Computed values

With DFT-r2SCAN, we obtain for Cd8S5Se3 (P3m1) a cell parameter a of 4.224 Å and a lattice constant c of 27.59 Å.